DFT results

compound  symmetry  theory  result
MgW6O12  R-3  r2SCANh  calculated direct band gap 2.17 eV; bandgap calculated with spin–orbit coupling (SOC) 2.15 eV; D_calc 9.72 g/cc; energy relative to competing phases 49 meV atom⁻¹
Mg2Mn(CN2)3  C2/m  DFT-HSE06  calculated direct band gap 4.28 eV
CrSbSiO6  P-31c  r2SCAN+U  calculated direct band gap 2.36 eV
K2Na2Ca2Hg2BiSbAs2  Pmn2_1  DFT-r2SCAN  calculated direct band gap 0.19 eV